Calculated properties

## zinc-blende BeS (space group F-43m), Ge on S's site
the study of a defect (r²SCAN, against HSE06's band edges) results
defect formation energy at mid-gap under the most favorable growth conditions: 3.70 eV

## stannite Cu2ZnGeS4 (space group I-42m), Nb replacing Cu (NbCu)
the study of a defect (r²SCAN, against HSE06's band edges) results
defect formation energy at mid-gap under the most favorable growth conditions: 3.52 eV

## Cu2CdGeTe2S2 (space group C2), Fe in an interstitial position (Fe_i)
the study of a defect (r²SCAN, against HSE06's band edges) results
defect formation energy at mid-gap under the most favorable growth conditions: 2.33 eV
formation energy of the interstitial with the Fermi level at midgap, referenced to the pure element: 1.80 eV

## Ga2Al4O9 (space group P-3c1), Mg in an interstitial position (Mg_i)
the study of a defect (r²SCAN, against HSE06's band edges) results
defect formation energy at mid-gap under the most favorable growth conditions: 3.30 eV
formation energy of the interstitial with the Fermi level at midgap, referenced to the pure element: 0.27 eV

## Ba2CdAs2 (space group Cmc21), interstitial H
the study of a defect (r²SCAN, against HSE06's band edges) results
defect formation energy at mid-gap under the most favorable growth conditions: 1.07 eV

## Mg6NiO8 (space group Fm-3m), Ga on Mg's site
the study of a defect (r²SCAN, against HSE06's band edges, with one trapped carrier's self-interaction removed) results
defect formation energy at mid-gap under the most favorable growth conditions: -0.09 eV
E_form (lowest-energy defect site, midgap E_F, growth conditions favouring the defect): -0.09 eV

## Cu6Zn3Sn3Se4S8 (space group Cm), interstitial H
the study of a defect (r²SCAN, against HSE06's band edges) results
defect formation energy at mid-gap under the most favorable growth conditions: 1.45 eV

## cubic SrTiO3 (space group Pm-3m), interstitial Li
the study of a defect (r²SCAN, against HSE06's band edges) results
defect formation energy at mid-gap under the most favorable growth conditions: -0.21 eV
formation energy of the interstitial with the Fermi level at midgap, referenced to the pure element: -0.65 eV